{"compound": "CaMgPd2Ga2", "space_group": "P-3m1", "method": "HISS", "calculated band gap Eg [eV]": 0.00}